First-principles data

At the transition-state theory on rev-vdW-DF2//r2SCAN+rVV10 level, bis(cyclopentadienyl)ruthenium adsorbed on a full inhibitor layer of ethanol (bound by EtOH → C2H5O* + ½ H2; 5.7 per nm²) on clean Ru(0001) (surface cell area 1.57 nm², p = 10 Pa) (remark: not checked against measurements; with estimated vibrations) shows a log10 θ$_{eq}$ of the intact molecule at 250 °C, neglecting reactions of -8.8. According to transition-state theory on optB88-vdW//r2SCAN+rVV10, tetrakis(dimethylamido)hafnium adsorbed on a full inhibitor layer of phenol (bound by phenol → C6H5O* + H*; 1.7 per nm²) on amorphous Si3N4 with 4.3 NH2 and 4.3 NH per nm² (1.16 nm² cell, gas at 10 Pa) (remark: not checked against measurements; one patch of a glass that a learned potential made; the slab has a lower form; with estimated vibrations) has a log10 θ$_{eq}$ of the intact molecule at 250 °C, neglecting reactions of -2.5. At the transition-state theory on ωB97M-V//r2SCAN+rVV10 level, tricarbonyl(trimethylenemethane)ruthenium adsorbed on bare amorphous Al2O3 (1.11 nm² cell, gas at 10 Pa) (remark: not checked against measurements; one patch of a glass that a learned potential made; the adsorbed molecule has a nearly broken bond) shows a log10 θ$_{eq}$ of the intact molecule at 250 °C, neglecting reactions of -1.8. At the transition-state theory on r2SCAN+rVV10 level, MoO2Cl2 adsorbed on a full inhibitor layer of aniline (bound by aniline + OH* → C6H6N* + H2O; 3.6 per nm²), less one molecule per cell, on wurtzite CoO(0001) with 5.7 bridging OH per nm² (a model of native cobalt oxide) (surface cell area 1.40 nm², p = 10 Pa) (remark: not checked against measurements; with estimated vibrations) shows a log10 θ$_{eq}$ of the intact molecule at 400 °C, neglecting reactions of 0.0. At the transition-state theory on HSE06-D3(BJ)//r2SCAN+rVV10 level, tetrakis(dimethylamido)hafnium adsorbed on monoclinic HfO$_2$(001) (aminated, bridging NH$_2$: 3.8 nm⁻², bridging OH: 3.8 nm⁻²) (surface cell area 1.06 nm², p = 10 Pa) (remark: not checked against measurements; crowded by its periodic images; the slab has a lower form) shows a log10 θ$_{eq}$ of the intact molecule at 250 °C, neglecting reactions of -5.1. According to transition-state theory on r2SCAN+rVV10, MoF6 adsorbed on a full inhibitor layer of butylphosphonic acid (bound by BuPO3H2 → PC4H10O3* + ½ H2; 5.9 per nm²) on clean Mo(110) (surface cell area 1.54 nm², p = 10 Pa) (remark: not checked against measurements; each molecule is taken to wait as the bound ion; the adsorbed precursor is ionized, so this holds only at about one per cell; with estimated vibrations) has a log10 θ$_{eq}$ of the intact molecule at 400 °C, neglecting reactions of -0.9. According to transition-state theory on r2SCAN+rVV10, tetrakis(dimethylamido)hafnium adsorbed on a full inhibitor layer of phenylphosphonic acid (bound by PhPO3H2 → PC6H6O3* + ½ H2; 2.0 per nm²) on clean W(110) (surface cell area 1.48 nm², p = 10 Pa) (remark: not checked against measurements; with estimated vibrations) has a log10 θ$_{eq}$ of the intact molecule at 250 °C, neglecting reactions of -6.2. At the transition-state theory on rev-vdW-DF2//r2SCAN+rVV10 level, methoxo(methyl)bis(methylcyclopentadienyl)hafnium adsorbed on Si(100)-(2×1) with one Si–NH$_2$ and one Si–H per dimer and all Si–NH$_2$ sites along the same edge of the row (surface cell area 1.18 nm², p = 10 Pa) (remark: not checked against measurements; crowded by its periodic images) shows a log10 θ$_{eq}$ of the intact molecule at 250 °C, neglecting reactions of -9.2. At the transition-state theory on rev-vdW-DF2//r2SCAN+rVV10 level, TiBr4 adsorbed on a full inhibitor layer of aniline (bound by aniline → C6H6N* + ½ H2; 5.4 per nm²) on clean Cu(111) (surface cell area 1.48 nm², p = 10 Pa) (remark: not checked against measurements; with estimated vibrations) shows a log10 θ$_{eq}$ of the intact molecule at 400 °C, neglecting reactions of -10.9. According to transition-state theory on HSE06-D3(BJ)//r2SCAN+rVV10, H2 adsorbed on amorphous TiO2 with 4.1 OH per nm², carrying the product of O-H* + Mo(MeCp)(CO)2(NO) → O-Mo(CO)2(NO)* + MeCpH (surface cell area 1.46 nm², p = 10 Pa) (remark: not checked against measurements; one patch of a glass that a learned potential made; with estimated vibrations) has a log10 θ$_{eq}$ of the intact molecule at 250 °C, neglecting reactions of -8.6. At the transition-state theory on rev-vdW-DF2//r2SCAN+rVV10 level, HfCl4 adsorbed on a full inhibitor layer of 3-hexyne (bound by hexyne → C6H9* + ½ H2; 3.2 per nm²), less one molecule per cell, on pristine cubic TaN(100), distorted (surface cell area 1.54 nm², p = 10 Pa) (remark: not checked against measurements; it binds more strongly between the inhibitors; its electronic state is in doubt; the ideal slab's distortion is peculiar to this cell; with estimated vibrations) shows a log10 θ$_{eq}$ of the intact molecule at 250 °C, neglecting reactions of -5.8. According to transition-state theory on rev-vdW-DF2//r2SCAN+rVV10, tetrakis(dimethylamido)hafnium adsorbed on a full inhibitor layer of butylphosphonic acid (bound by BuPO3H2 → PC4H10O3* + ½ H2; 4.8 per nm²), less one molecule per cell, on clean Pt(111) (surface cell area 1.67 nm², p = 10 Pa) (remark: not checked against measurements; the reference layer relaxed to a lower form; with estimated vibrations) has a log10 θ$_{eq}$ of the intact molecule at 250 °C, neglecting reactions of -7.3.